With r2SCAN+rVV10, we obtain for the reaction CHO2* + H2O → HCOOH + OH* at a full inhibitor layer of HCOOH (bound by HCOOH + NH2* → CHO2* + NH3; 4.3 per nm²) on amorphous Si3N4 film surface with NH2 and NH site densities of 4.3 and 4.3 nm⁻², respectively (1.16 nm² periodic slab model) (remark: one patch of a glass that a learned potential made; the slab has a lower form) a q_Bader of the reacting Si atom at the transition state of 3.27 e and a q_Bader of the reacting H atom at the transition state of 0.65 e.

With HSE06 + one-dimensional multiphonon theory, we obtain for a Pt substitutional (PtGe) in diamond-cubic Ge (spin-polarized, total moment 0 μB at charge state 0 and 1 μB at charge state -1) (remark: the spin is unsure; the carrier changes its orbital on the way; from an extrapolated curve; such values missed their lab check badly, and real capture can be far faster) an electron-capture cross section of the 0 charge state at room temperature, direct multiphonon process of 2.3e-17 cm², an electron-capture cross section of the 0 charge state at 150 K, direct multiphonon process of 6e-19 cm², an electron-capture cross section of the 0 charge state at 450 K, direct multiphonon process of 1e-16 cm², an electron capture coefficient Cn at room temperature by direct multiphonon capture, initial charge state 0 of 5.8e-10 cm³/s and an Ea of the electron capture cross section around 300 K, defect initially in charge state 0 of 0.11 eV.